formula  space group  method  result
AgIn3Sn2  Cmmm  r²SCAN  Ag-site V_zz -3.51 ×10²¹ V/m²; η of the EFG at Ag 0.66; Sn-site V_zz -5.43 ×10²¹ V/m²; η of the EFG at Sn 0.08
La2CrPt3As4  P-4m2  r²SCAN  La-site V_zz 1.23 ×10²¹ V/m²; η of the EFG at La 0.03; La quadrupolar coupling constant C_Q (absolute value) 6.13 MHz; highest La NQR frequency 1.31 MHz; Cr-site V_zz 0.52 ×10²¹ V/m²; η of the EFG at Cr 0.00
La6N3SeS2  C2/m  r²SCAN  Se-site V_zz 1.59 ×10²¹ V/m²; η of the EFG at Se 0.05; S-site V_zz 0.95 ×10²¹ V/m²; η of the EFG at S 0.03; S quadrupolar coupling constant C_Q (absolute value) 1.59 MHz; highest S NQR frequency 0.796 MHz
Y6WO12  R-3  r²SCAN  Y-site V_zz -13.5 ×10²¹ V/m²; η of the EFG at Y 0.39; W-site V_zz 15.8 ×10²¹ V/m²; η of the EFG at W 0.00